DFT results

When C7H17Br2MnNO4 (P2_1, No. 4) is calculated with r2SCAN+rVV10 shifted to the HSE06 gap, the direct optical absorption onset E_onset at 1 μm⁻¹ is 5.13 eV, the calculated absorption threshold measured from the band-gap energy is 0.02 eV, the direct optical absorption onset E_onset at 10 μm⁻¹ is 6.54 eV, the α_direct at λ = 589 nm is 0.00 per μm and the limiting efficiency of a 0.5-micrometre-thick solar cell based on the direct absorption spectrum is 0.0 %. We ran r2SCAN+U shifted to the HSE06 gap on iron(III) vanadate-I and found that its direct optical absorption onset E_onset at 1 μm⁻¹ is 3.61 eV, its calculated absorption threshold measured from the band-gap energy is 0.03 eV, its direct optical absorption onset E_onset at 10 μm⁻¹ is 3.83 eV, its α_direct at λ = 589 nm is 0.00 per μm and its limiting efficiency of a 0.5-micrometre-thick solar cell based on the direct absorption spectrum is 0.8 %. When AgTaWO6 (R3) is calculated with r2SCAN shifted to the HSE06 gap, the direct optical absorption onset E_onset at 1 μm⁻¹ is 3.24 eV, the calculated absorption threshold measured from the band-gap energy is 0.07 eV, the direct optical absorption onset E_onset at 10 μm⁻¹ is 3.63 eV, the α_direct at λ = 589 nm is 0.00 per μm and the limiting efficiency of a 0.5-micrometre-thick solar cell based on the direct absorption spectrum is 2.4 %. When C15H17AuBrN5 (P-1, No. 2) is calculated with r2SCAN+rVV10 shifted to the HSE06 gap, the direct optical absorption onset E_onset at 1 μm⁻¹ is 3.98 eV, the calculated absorption threshold measured from the band-gap energy is 0.11 eV, the direct optical absorption onset E_onset at 10 μm⁻¹ is 4.37 eV, the α_direct at λ = 589 nm is 0.00 per μm and the limiting efficiency of a 0.5-micrometre-thick solar cell based on the direct absorption spectrum is 0.0 %. We ran r2SCAN shifted to the HSE06 gap on NbTiAlO6 (P4_2nm, No. 102) and found that its direct optical absorption onset E_onset at 1 μm⁻¹ is 4.21 eV, its calculated absorption threshold measured from the band-gap energy is 0.72 eV, its direct optical absorption onset E_onset at 10 μm⁻¹ is 4.36 eV, its α_direct at λ = 589 nm is 0.00 per μm and its limiting efficiency of a 0.5-micrometre-thick solar cell based on the direct absorption spectrum is 0.1 %. We ran r2SCAN+rVV10 shifted to the HSE06 gap on C6H9Cl3O (P21/c) and found that its direct optical absorption onset E_onset at 1 μm⁻¹ is 5.33 eV, its calculated absorption threshold measured from the band-gap energy is 0.01 eV, its direct optical absorption onset E_onset at 10 μm⁻¹ is 7.25 eV, its α_direct at λ = 589 nm is 0.00 per μm and its limiting efficiency of a 0.5-micrometre-thick solar cell based on the direct absorption spectrum is 0.0 %. When Li2BH6N (R-3, No. 148) is calculated with r2SCAN shifted to the HSE06 gap, the direct optical absorption onset E_onset at 1 μm⁻¹ is 5.71 eV, the calculated absorption threshold measured from the band-gap energy is 0.06 eV, the direct optical absorption onset E_onset at 10 μm⁻¹ is 6.91 eV, the α_direct at λ = 589 nm is 0.00 per μm and the limiting efficiency of a 0.5-micrometre-thick solar cell based on the direct absorption spectrum is 0.0 %. When Mn2MgGe4O12 (C2, No. 5) is calculated with r2SCAN+U shifted to the HSE06 gap, the direct optical absorption onset E_onset at 1 μm⁻¹ is 3.10 eV, the calculated absorption threshold measured from the band-gap energy is 0.37 eV, the direct optical absorption onset E_onset at 10 μm⁻¹ is 4.63 eV, the α_direct at λ = 589 nm is 0.00 per μm and the limiting efficiency of a 0.5-micrometre-thick solar cell based on the direct absorption spectrum is 4.4 %. We ran r2SCAN shifted to the HSE06 gap on BWO (Aea2, No. 41) and found that its direct optical absorption onset E_onset at 1 μm⁻¹ is 3.80 eV, its calculated absorption threshold measured from the band-gap energy is 0.48 eV, its direct optical absorption onset E_onset at 10 μm⁻¹ is 4.62 eV, its α_direct at λ = 589 nm is 0.00 per μm and its limiting efficiency of a 0.5-micrometre-thick solar cell based on the direct absorption spectrum is 0.5 %. We ran r2SCAN+rVV10 shifted to the HSE06 gap on Hg2CeKBr8 (P-1, No. 2) and found that its direct optical absorption onset E_onset at 1 μm⁻¹ is 5.03 eV, its calculated absorption threshold measured from the band-gap energy is 1.91 eV, its direct optical absorption onset E_onset at 10 μm⁻¹ is 5.42 eV, its α_direct at λ = 589 nm is 0.00 per μm and its limiting efficiency of a 0.5-micrometre-thick solar cell based on the direct absorption spectrum is 0.4 %. When C12H13N3O (P-1) is calculated with r2SCAN+rVV10 shifted to the HSE06 gap, the direct optical absorption onset E_onset at 1 μm⁻¹ is 3.97 eV, the calculated absorption threshold measured from the band-gap energy is 0.04 eV, the direct optical absorption onset E_onset at 10 μm⁻¹ is 4.18 eV, the α_direct at λ = 589 nm is 0.00 per μm and the limiting efficiency of a 0.5-micrometre-thick solar cell based on the direct absorption spectrum is 0.0 %. We ran r2SCAN shifted to the HSE06 gap on CuLaF5 (C2/c, No. 15) and found that its direct optical absorption onset E_onset at 1 μm⁻¹ is 4.87 eV, its calculated absorption threshold measured from the band-gap energy is 0.03 eV, its direct optical absorption onset E_onset at 10 μm⁻¹ is 5.63 eV, its α_direct at λ = 589 nm is 0.00 per μm and its limiting efficiency of a 0.5-micrometre-thick solar cell based on the direct absorption spectrum is 0.0 %.